DFT results

Q: What does r2SCAN meta-GGA give for Co2NbZr2 (Immm)?
A: The elastic constant (C44) is 36.4 GPa, the elastic constant (C55) is 35.1 GPa and the elastic constant (C66) is 50.2 GPa.

Task: estimate the r2SCAN+rVV10 result for C12H18N4O6U (P-1).
Answer: elastic constant (C24) -0.5 GPa, elastic constant (C25) 1.7 GPa, elastic constant (C26) -0.5 GPa, elastic constant (C34) 2.6 GPa, elastic constant (C35) 5.7 GPa and elastic constant (C36) 0.8 GPa

Task: estimate the r2SCAN meta-GGA result for Ru2ErSi2 (I4/mmm).
Answer: elastic constant (C11) 291 GPa, elastic constant (C12) 130 GPa, elastic constant (C13) 106 GPa, elastic constant (C33) 250 GPa, elastic constant (C44) 74.5 GPa and elastic constant (C66) 127 GPa

Task: estimate the r2SCAN meta-GGA result for Ga5ZnCo2 (P4_2/m).
Answer: elastic constant (C16) 4.4 GPa

Task: estimate the r2SCAN meta-GGA result for V3NiPt4 (Pmmm).
Answer: elastic constant (C11) 319 GPa, elastic constant (C12) 160 GPa, elastic constant (C13) 177 GPa, elastic constant (C22) 360 GPa, elastic constant (C23) 150 GPa and elastic constant (C33) 306 GPa

Task: estimate the r2SCAN meta-GGA result for Ta3Nb3W2 (Pmmm).
Answer: elastic constant (C11) 282 GPa, elastic constant (C12) 201 GPa, elastic constant (C13) 174 GPa, elastic constant (C22) 287 GPa, elastic constant (C23) 164 GPa and elastic constant (C33) 309 GPa

Task: estimate the r2SCAN+rVV10 result for C30H28N2NiS4 (P-1).
Answer: elastic constant (C24) 2.7 GPa, elastic constant (C25) 1.4 GPa, elastic constant (C26) 1.8 GPa, elastic constant (C34) 0.2 GPa, elastic constant (C35) 1.7 GPa and elastic constant (C36) 2.8 GPa

Task: estimate the r2SCAN+rVV10 result for MnAg2SbSe4 (Pmn2_1).
Answer: elastic constant (C11) 59.2 GPa, elastic constant (C12) 46.9 GPa, elastic constant (C13) 42.7 GPa, elastic constant (C22) 50.5 GPa, elastic constant (C23) 32.7 GPa and elastic constant (C33) 57.6 GPa

Q: What does r2SCAN meta-GGA give for AgCrO3F (C2/m)?
A: The elastic constant (C44) is 5.8 GPa, the elastic constant (C55) is 8.4 GPa, the elastic constant (C66) is 3.8 GPa, the elastic constant (C15) is 7.9 GPa, the elastic constant (C25) is 0.8 GPa and the elastic constant (C35) is 6.4 GPa.

Q: What does r2SCAN meta-GGA give for Mo9Ta2 (C2/m)?
A: The elastic constant (C44) is 100 GPa, the elastic constant (C55) is 108 GPa, the elastic constant (C66) is 98.2 GPa, the elastic constant (C15) is -21.0 GPa, the elastic constant (C25) is -0.9 GPa and the elastic constant (C35) is 19.6 GPa.

Q: What does r2SCAN meta-GGA give for ScPdAgIn (F-43m)?
A: The elastic constant (C11) is 132 GPa, the elastic constant (C12) is 104 GPa and the elastic constant (C44) is 61.3 GPa.

Q: What does r2SCAN meta-GGA give for Cu2Ag2TeO6 (C2/m)?
A: The elastic constant (C11) is 112 GPa, the elastic constant (C12) is 51.0 GPa, the elastic constant (C13) is 9.7 GPa, the elastic constant (C22) is 220 GPa, the elastic constant (C23) is 22.8 GPa and the elastic constant (C33) is 163 GPa.

Task: estimate the r2SCAN+rVV10 result for CuCsAs (C2/m).
Answer: elastic constant (C44) 10.8 GPa, elastic constant (C55) 8.1 GPa, elastic constant (C66) 9.4 GPa, elastic constant (C15) -0.9 GPa, elastic constant (C25) 2.1 GPa and elastic constant (C35) 0.1 GPa

Q: What does r2SCAN meta-GGA give for Au4CuSc5 (P4/mmm)?
A: The elastic constant (C11) is 152 GPa, the elastic constant (C12) is 89.3 GPa, the elastic constant (C13) is 92.6 GPa, the elastic constant (C33) is 152 GPa, the elastic constant (C44) is 55.0 GPa and the elastic constant (C66) is 54.5 GPa.

Q: What does r2SCAN meta-GGA give for Cu3YSi2 (C2/m)?
A: The elastic constant (C44) is 64.3 GPa, the elastic constant (C55) is 83.4 GPa, the elastic constant (C66) is 69.0 GPa, the elastic constant (C15) is -31.5 GPa, the elastic constant (C25) is 4.0 GPa and the elastic constant (C35) is 8.0 GPa.

Task: estimate the r2SCAN meta-GGA result for Ni3Pt2Al4 (C2/m).
Answer: elastic constant (C44) 75.0 GPa, elastic constant (C55) 63.6 GPa, elastic constant (C66) 110 GPa, elastic constant (C15) 46.8 GPa, elastic constant (C25) -23.0 GPa and elastic constant (C35) -16.8 GPa